First-principles data

We ran r2SCAN+rVV10 on one triplet O2 molecule in SiO2 glass of ordinary density modelled by the bond-switching method (solute at rest in its lowest-energy site in one amorphous cell, centred 2.81 Å from the nearest atom of the solute-free host, minimum solute–host separation r(O–O) = 2.87 Å) (remark: the glass is a bond-switching model; the search can miss sites where the gas takes an electron or reacts; a structure isn't fully relaxed) and found that its highest harmonic vibrational wavenumber of the guest in the rigid glass is 1640 cm^-1, its 2nd highest harmonic vibrational wavenumber of the guest in the rigid glass is 140 cm^-1, its ω_harm of the guest (3rd highest mode, fixed host) is 110 cm^-1, its 4th highest guest harmonic frequency in the frozen-host approximation is 100 cm^-1, its 5th highest guest harmonic frequency in the frozen-host approximation is 70 cm^-1 and its 6th highest guest harmonic frequency in the frozen-host approximation is 50 cm^-1.